Simulation summary

Crystal	Symmetry	Case	Method	Remark	Heat of formation [eV atom⁻¹]	measured
TiZrHf3N5	Imm2, #44	-	PET-OMAD-S (machine-learned potential)	-	-1.94	-
HfZrSi8C10	Cm	-	PET-OMat-S (machine-learned potential)	-	-0.13	-
ordered AuAl1.25Ga0.75	P-43m, #215	-	MACE-MPA-0 (machine-learned potential)	-	-0.35	-
Cd6S5Se	P3m1, #156	-	DFT (LDA)	-	-0.64	-
NiPd2PtSi4	Pm, #6	-	SevenNet-0 (machine-learned potential)	-	-0.56	-
W2NbTaS8	Pmm2, #25	-	PBE+D3(BJ)	-	-1.04	-
Ga2InLuO6	Cm, #8	-	DFT-r2SCAN	doubtful: it includes the strain energy of another functional's geometry	-2.33	-
Eu3La4Pd3	P63mc	-	PBE+U	-	-0.46	-
AlNaGe	F-43m, #216	-	DFT (LDA)	-	-0.09	-
BST 50/50	Amm2, #38	-	DFT-r2SCAN	-	-3.43	-
W3NbCN3	P3m1, #156	-	WC	doubtful: it includes the strain energy of another functional's geometry	-0.48	-
LaHgAl3	I4mm	-	RPBE	doubtful: it includes the strain energy of another functional's geometry	-0.32	-
Ni3PdGe4	P21/m, #11	-	DFT-PBE	-	-0.33	-
Fe4Co5Ni	P4/mmm	-	PET-OMat-S (machine-learned potential)	-	-0.02	-
InBAs2	P3m1	-	PET-OMat-S (machine-learned potential)	-	0.26	-
TaTi2HfSi8	Pm, #6	-	DFT-PBEsol	-	-0.58	-
Sr2HfRuO6	C2/m	-	DFT-PBE	doubtful: it includes the strain energy of another functional's geometry	-2.61	-
PbGe2	P-3m1, #164	-	PET-OMAD-S (machine-learned potential)	-	0.20	-
Al4AsSb3	Amm2	-	PBEsol+D3	-	-0.16	-
Ca2TiZrO6	P4/mmm	-	DFT (LDA)	doubtful: it includes the strain energy of another functional's geometry	-3.48	-
hexagonal lithium iodate	-	-	DFT-PBE	-	-0.79	formation enthalpy -120.31 kcal/mol, or -1.0434 eV/atom (298 K)
Hf4CN3	C2/m, #12	C2/m configuration, 46% heteroatomic pairs	PET-OMAD-S (machine-learned potential)	-	-1.76	-
Sn2YKO6	Amm2, #38	space group Cm before optimization	DFT-PBEsol	-	-2.15	-
TaAgCs2S4	Fddd, #70	-	DFT-PBEsol	doubtful: it includes the strain energy of another functional's geometry	-1.08	-
V3TlO2F6	P21/c, #14	-	PBE+U	-	-2.75	-
PtSi4C4Sn	R3m	-	DFT (LDA)	doubtful: it includes the strain energy of another functional's geometry	-0.13	-
AlIrRuTi	P4mm, #99	-	DFT-PBE	-	-0.89	-
MgHg2S2Se	I-4m2, #119	-	PET-OMAD-S (machine-learned potential)	-	-0.59	-
Ti2P	P-62m, #189	-	DFT-PBEsol	-	-1.17	-
Ti2PbBaO6	P4/mmm, #123	-	WC	doubtful: it includes the strain energy of another functional's geometry	-2.90	-
NiPtCoFe	P2/m, #10	-	DFT-PBEsol	-	-0.06	-
Cd2AsI	P-6m2, #187	-	DFT-PBEsol	-	-0.17	-